Simulation summary

formula, system, method, remark, result
gas-phase reaction Ti(CH3CH(CH3)O)4 → Ti(CH3CH(CH3)O)3 + CH3CH(CH3)O, -, rev-vdW-DF2//PBE0-D3(BJ), not checked against measurements, reaction enthalpy at 298 K 414.6 kJ mol⁻¹
gas-phase reaction Al(CH3CH(CH2)CH3)2(dmap) → Al(dmap) + CH3CH(CH3)CH2CH2CH(CH3)CH3, dmap: 1-dimethylamino-2-propoxide, optB88-vdW//PBE0-D3(BJ), not checked against measurements, reaction enthalpy at 298 K 134.4 kJ mol⁻¹
gas-phase reaction HfCp2(OiPr)2 → HfCp2(OH)(OiPr) + propene, -, ωB97M(2)//PBE0-D3(BJ), not checked against measurements, reaction enthalpy at 298 K 75.1 kJ mol⁻¹
the gas-phase reaction Ru(dmpd)2 → Ru(dmpd) + dmpd, "dmpd: 2,4-dimethylpentadienyl", optB88-vdW//PBE0-D3(BJ), not checked against measurements, reaction enthalpy at 298 K 434.6 kJ mol⁻¹
gas-phase reaction Zn(C2H5)(acac) → Zn(acac) + C2H5, acac: acetylacetonate, PBE0-D3(BJ), not checked against measurements, reaction enthalpy at 298 K 272.7 kJ mol⁻¹; reaction entropy ΔS at T = 298 K and p = 1 bar 180 J/(mol K)
gas-phase reaction Zr(N(CH3)2)4 + Si(OH)(NH2)3 → Zr(OSi(NH2)3)(N(CH3)2)3 + HN(CH3)2, second reactant: a molecular model of a silanol on nitride; surface modeled: silicon nitride, r2SCAN-D4//ωB97X-D3(BJ), "not checked against measurements; the new group bends back onto the metal, which a surface may not allow", enthalpy of reaction at 298 K -84.2 kJ mol⁻¹
gas-phase reaction TeHI → Te + HI, -, CCSD(T)//PBE0-D3(BJ), not checked against measurements; spin-orbit coupling is treated only roughly, reaction enthalpy at 298 K 132.5 kJ mol⁻¹
gas-phase reaction MoCp2H2 + H2 → MoCpH3 + CpH, -, PBE0-D3(BJ), not checked against measurements; a ground state's spin is unsure, "reaction enthalpy at 298 K 317.5 kJ mol⁻¹; reaction entropy ΔSr (298 K, 1 bar) 107 J/(mol K)"
gas-phase reaction Al(CH3)3 + Si(OH)3(Si(OH)3) → Al(Si(OH)3)(CH3)2 + Si(OH)3(CH3), "second reactant: a molecular model of an oxygen vacancy, which is an Si-Si bond; surface modeled: silica", PW6B95-D3(BJ)//ωB97X-D3(BJ), "not checked against measurements; the pair has a much lower bound form, so the molecule may stay on the site instead", enthalpy of reaction at 298 K -7.6 kJ mol⁻¹
protolytic ligand substitution of Zn(C2H5)2(g) with (CH3)2NNH2(g) that produces Zn(CH3N(CH3)NH)(C2H5)(g) and releases C2H6(g), -, r2SCAN-D4//ωB97X-D3(BJ), -, enthalpy of reaction at 298 K -53.6 kJ mol⁻¹
gas-phase reaction MoCp2H2 + NH3 → MoCpH2(NH2) + CpH, -, ωB97M(2)//PBE0-D3(BJ), not checked against measurements; a ground state's spin is unsure, reaction enthalpy at 298 K 242.7 kJ mol⁻¹
gas-phase reaction BH2(vinyl) → BH + C2H4, -, r2SCAN-D4//PBE0-D3(BJ), not checked against measurements; the program warned about an electronic state, reaction enthalpy at 298 K 397.7 kJ mol⁻¹
gas-phase reaction SiH3OCH(CH2N(CH3)2)(CH3) → SiHOCH(CH2N(CH3)2)(CH3) + H2, -, PBE0-D3(BJ), not checked against measurements, reaction enthalpy at 298 K 123.7 kJ mol⁻¹; reaction entropy ΔS at T = 298 K and p = 1 bar 104 J/(mol K)
the gas-phase ligand exchange Al(CH3CH(CH3)O)(CH3)2 + SiH3N(CH3)2 → Al(N(CH3)2)(CH3)2 + SiH3OCH(CH3)2, -, ωB97M-V//ωB97X-D3(BJ), not checked against measurements, enthalpy of reaction at 298 K 6.0 kJ mol⁻¹; ΔG of reaction at 100 °C and 1 bar 11.7 kJ mol⁻¹; ΔG of reaction at 200 °C and 1 bar 12.9 kJ mol⁻¹; ΔG of reaction at 300 °C and 1 bar 14.1 kJ mol⁻¹; ΔG of reaction at 400 °C and 1 bar 15.2 kJ mol⁻¹
the gas-phase reaction Zr(OEt)4 → Zr(OH)(OEt)3 + C2H4, -, r2SCAN-D4//PBE0-D3(BJ), not checked against measurements, reaction enthalpy at 298 K 69.9 kJ mol⁻¹
exchange reaction TaF5(g) + Zn(C2H5)2(g) → Ta(C2H5)F4(g) + Zn(C2H5)F(g), -, PBE0-D3(BJ)//ωB97X-D3(BJ), not checked against measurements, enthalpy of reaction at 298 K 41.6 kJ mol⁻¹
gas-phase reaction Co(iPr-amd)2 → Co(iPr-amd) + iPr-amd, "iPr-amd: N,N'-diisopropylacetamidinate", r2SCAN+rVV10//PBE0-D3(BJ), not checked against measurements, reaction enthalpy at 298 K 399.8 kJ mol⁻¹
gas-phase reaction Ge(OMe)4 + H2O → Ge(OH)(OMe)3 + MeOH, -, PBE0-D3(BJ), not checked against measurements, "reaction enthalpy at 298 K 0.6 kJ mol⁻¹; reaction entropy ΔSr (298 K, 1 bar) 28 J/(mol K)"
gas-phase reaction O2 → 2 O, -, r2SCAN+rVV10//PBE0-D3(BJ), not checked against measurements, reaction enthalpy at 298 K 538.8 kJ mol⁻¹
gas-phase reaction SbH2(tBu) → SbH + isobutane, -, ωB97M(2)//PBE0-D3(BJ), not checked against measurements, reaction enthalpy at 298 K 68.1 kJ mol⁻¹
gas-phase reaction Al(Me-amd)I2 → Al(CH3)I2 + CH3NCNCH3, "Me-amd: N,N'-dimethylacetamidinate", RPBE//PBE0-D3(BJ), not checked against measurements, reaction enthalpy at 298 K 202.1 kJ mol⁻¹
gas-phase reaction SiH2(CH3)2 → C2H6 + SiH2, -, ωB97M-V//PBE0-D3(BJ), not checked against measurements, reaction enthalpy at 298 K 270.5 kJ mol⁻¹
gas-phase reaction SiF3(NEt2) → SiF3(NHEt) + C2H4, -, ωB97M(2)//PBE0-D3(BJ), not checked against measurements, reaction enthalpy at 298 K 75.5 kJ mol⁻¹
gas-phase reaction IrO3 → IrO2 + O, -, optB88-vdW//PBE0-D3(BJ), not checked against measurements, reaction enthalpy at 298 K 487.4 kJ mol⁻¹